Calculated properties

compound	symmetry	system	method	remark	result
rutile TiO2 supercell (8 formula units) with 1 In and 1 Ta substituting for Ti atoms	-	lowest arrangement found, stress-free, space group Cm	LDA	not checked against measurements; functionals give different space groups	calculated bandgap energy 2.00 eV
a-Al2O3 (7.2 F/nm²)	-	Cl atom (bonded to B, and to Al of the surface; Cl-B 2.08 Å, Cl-surface Al 2.25 Å) of intact adsorbed BCl3, coverage 0.90 per nm²	HSE06 ΔSCF on r²SCAN+rVV10 geometries	not checked against measurements; one small patch, and a learned potential made the glass; the surface is metastable, as it has a lower form; partly dissociated, with a bond stretched by over 18%; at best metastable, as a reacted form is lower; a bond of the surface opens	ΔBE(Cl 2p3/2) vs. Cl bonded to B in BCl3(g) -0.68 eV
isolated system of one neutral copper atom and one neutral technetium atom	-	lowest electronic state found, relative to the separate atoms	scalar-relativistic LDA	not checked against measurements	interaction potential at an internuclear distance of 2.2 Å -2.635 eV
hexagonal BiPd	P63/mmc	-	RPBE + Boltzmann transport	the same calculation in r2SCAN missed its lab check	ρph along the a axis at 295 K 12.3 μΩ-cm; electrical resistivity due to phonon scattering at 295 K, current along c 16.2 μΩ-cm; phonon-limited electrical resistivity at 295 K, averaged over directions 13.4 μΩ-cm
the gas-phase dissociative ionization e⁻ + SnH3I → SnH3⁺ + I + 2 e⁻	-	-	B2GP-PLYP-D3(BJ)//ωB97X-D3(BJ)	not checked against measurements	0 K thermochemical limit for the reaction 10.36 eV
GaN (wurtzite), Hf content 6.25% of cation sites, compensating cation vacancies 2.08% of cation sites	-	stress-free, one quasi-random Ga44Hf3N48 cell, single domain	r2SCAN	the same calculation in r2SCAN+rVV10 missed its lab check	piezoelectric charge constant d33 3.3 pm/V; piezoelectric charge constant d31 -1.5 pm/V; piezoelectric charge constant d15 -3.1 pm/V; effective piezoelectric coefficient d33,f of a clamped film along c 2.45 pm/V
lone tin adatom on monolayer WSe2	-	unreacted with the surface	PBEsol	the same calculation in r2SCAN+rVV10 missed its lab check; the program warned about an electronic state	adatom binding energy Eb, free-atom reference (positive = bound) 0.99 eV
reduced-density amorphous InGaZnO4 (ρ = 5.53 g cm⁻³)	-	O atom (bonded to 3 In and 1 Zn; 2.98 Å from the defect) at an O vacancy (charge 0; the missing O was bonded to 3 In and 1 Ga; nearest metals In at 2.2 Å, Ga at 2.2 Å, In at 2.4 Å, In at 2.8 Å and In at 3.0 Å)	r2SCAN	not checked against measurements; a learned potential made the glass; with the core hole its sign may differ	O 1s binding energy shift without final-state effects, relative to the O average in the defect-free film 0.66 eV; initial-state ΔBE(O 1s) vs. the same atom without the defect 0.24 eV
hydroxylated monoclinic HfO2(-111) with 2.3×10¹⁴ cm⁻² terminal and 2.3×10¹⁴ cm⁻² bridging OH groups	-	reaction O-Hf(C5H5)(NMe2)2* + H2O → O-Hf(C5H5)(NMe2)(OH)* + HNMe2 (co-reactant's ligand exchange; following O-H* + HfCp(NMe2)3 → O-Hf(C5H5)(NMe2)2* + HNMe2; the grafted Hf is bonded to two O of the surface), 1.31 nm² cell	r²SCAN+rVV10	not checked against measurements; includes a rearrangement after desorption	desorption energy of the volatile product -0.98 eV
Si(001)-(2×1):H surface, apart from the reacting sites	-	reaction SiH3CH3(g) → SiH3* + CH3* (dissociative adsorption) at the two atoms of one dimer (bare Si and bare Si), 2.36 nm² cell	transition-state theory on r²SCAN+rVV10	this method missed its lab check on barriers	base-10 logarithm of the rate constant (s⁻¹) at 800 °C, with the adsorbed state as the initial state 6.8; base-10 logarithm of the rate constant (s⁻¹) at 1000 °C, with the adsorbed state as the initial state 7.7
Ti-doped monoclinic HfO2 (P21/c) with 6.25% of cation sites substituted	-	clamped to the polar phase's (001) plane at -1% biaxial strain, in its own lowest orientation, one quasi-random Hf30Ti2O64 cell	r²SCAN+rVV10	-	monoclinic angle β 98.4 degrees; V/N_cation 33.35 Å3; in-plane film stress, averaged over the two in-plane directions (tensile > 0) -4.9 GPa
aqueous [Mn(HO2)3(H2O)3]⁻	-	distorted octahedral, sextet, ligand bound by 2 O and 1 OH, protonated at O ×2 and coordinated O; ligand, in any protonation state: peroxide	B3LYP-D4/C-PCM with no outer waters	-	d_min(Mn–O_ligand) 2.081 Å; longest bond length from Mn to the ligand's O 2.092 Å; bond length from Mn to the ligand's OH 2.405 Å; shortest bond distance between manganese and an aqua ligand 2.271 Å; longest Mn–OH2 bond length 2.322 Å
β-silicon carbide	-	Er(Si)	HSE06	-	dNN(Er–C) at q = +1 2.20 Å; off-center displacement of Er (charge state +1) 0.18 Å; dNN(Er–C) at q = 0 2.20 Å; off-center displacement of Er (charge state 0) 0.17 Å; dNN(Er–C) at q = -1 2.20 Å; off-center displacement of Er (charge state -1) 0.01 Å
second transition state in the aqueous cleavage of the Si-Si bond of SiH(GeH3)(SiH3)-SiH3 (a cluster model of SiGe) by HF2⁻	-	3 further explicit waters, etchant at 1 mol/L, associative path; at this point: Si-Si breaks and 2 H transfers	ωB97M-V/SMD//B3LYP-D4	-	bond order (Wiberg) of the Si–Si linkage to the departing fragment 0.08; q_IAO(central Si) 0.73 e; leaving Si atom charge (IAO) -0.06 e
O vacancy near the amorphous Al2O3/amorphous SiO2 interface	-	0.1 Å into the amorphous SiO2 from interface 2, at a site bonded to 1 Al + 1 Si	HSE06	one site in one model	net spin magnetic moment in charge state +2 0.00 Bohr magnetons; shortest interatomic distance across the vacant site, Si-Al, for charge state q = +2 3.88 Å
O vacancy near the amorphous HfO2/amorphous InGaZnO4 interface	-	0.5 Å into the amorphous InGaZnO4 from interface 2, total charge +2, reaction: H in the O vacancy + H on a nearby anion → the vacancy + H2	r²SCAN + transition-state theory with a kT/h prefactor	one path at one site in one model; the reactants have a lower arrangement; not checked against measurements	lg(kf/s⁻¹), ZPE-corrected, at 125 °C 8.0; lg(kf/s⁻¹), ZPE-corrected, at 400 °C 10.2
Cu2O(100) slab with 5.6 bridge-bonded OH per nm² (native Cu oxide model)	-	reaction O-H* + Zr(NMe2)4 → O-Zr(NMe2)3* + HNMe2 (Zr(NMe2)4 = tetrakis(dimethylamido)zirconium), 1.43 nm² cell	HSE06-D3(BJ)//r²SCAN+rVV10	not checked against measurements	energy of the adsorbed products relative to the separated reactants -2.40 eV; reaction energy between isolated reactants and isolated products -1.97 eV; ΔE_des (gaseous product) 0.42 eV
amorphous SiO2 with 4.1 OH per nm²	-	reaction C6H4N3* + H* → benzotriazole at a full inhibitor layer of benzotriazole (bound by benzotriazole + OH* → C6H4N3* + H2O; 2.1 per nm²), 1.45 nm² cell	transition-state theory on ωB97M-V//r²SCAN+rVV10	r2SCAN+rVV10 missed its lab check on layers' densities and losses; one patch of a glass that a learned potential made; the saddle covers only part of the step; the slab has a lower form	Arrhenius activation energy in the forward direction at 250 °C 1.75 eV; log10 of the forward reaction rate constant in s⁻¹, T = 250 °C -4.0; log10 of the reverse rate constant in s⁻¹ at 250 °C 11.1
AlEt3 adsorbed on Mo(110), with half a layer of O in threefold hollows (2×1)	-	coverage 0.89 per nm², intact	rev-vdW-DF2	at best metastable, as a reacted form is lower in r2SCAN+rVV10	shortest Al-O bond length between adsorbate and surface 1.88 Å
SnO2 (P42/mnm) with Cl on 2.08% of the O sites (1.1×10²¹ cm⁻³)	-	periodic array of neutral dopants, at the undoped r2SCAN lattice, site symmetry mm2, no spin-orbit coupling	TASK on r²SCAN geometries	not checked against measurements; another form is close in energy, and other methods may prefer it	electron–dopant coupling strength (RMS matrix element × cell volume, Δk = 0.65 Å⁻¹, 1.50 eV from the CB edge) 58 eV Å³
clean (0001) surface of ruthenium	-	surface Ru atom (bonded to 9 Ru, and to 2 C of the adsorbate; 0.1 Å above the adsorbate-free surface's top heavy atom) beside the adsorbed product of the step Cu(acac)2 → Cu(acac)* + acac*, coverage 0.99 per nm²	r²SCAN+rVV10	the product may have lower forms	Ru-Ru bond length (min) 2.64 Å; longest Ru-Ru bond distance 2.76 Å; shortest Ru–C bond length to the adsorbate 2.24 Å; max. Ru-C bond length (substrate-adsorbate) 2.38 Å
hexagonal tantalum nitride	P-6m2	freestanding 0.99-nm-diameter nanowire oriented along the [10-10] direction, 36 atoms per repeat, as Ta18N18	RPBE on rescaled r²SCAN geometries	this method missed its lab check on elements' work functions	electron work function 4.00 eV
In(acac)3 adsorbed on bare wurtzite ZnO(10-10)	-	coverage 0.54 per nm², intact	ωB97M-V//r²SCAN+rVV10	not checked against measurements; partly dissociated, with a bond stretched by over 18%	Ead (negative values indicate attraction to the surface) -4.26 eV
Co(CH3NC(CH3)NCH2) adsorbed on Al/Co-terminated CoAl(110)	-	-	rev-vdW-DF2	this method missed its lab check; the program warned about an electronic state	formation energy w.r.t. Co(s) + CH4(g) + NH3(g) + H2(g) 4.04 eV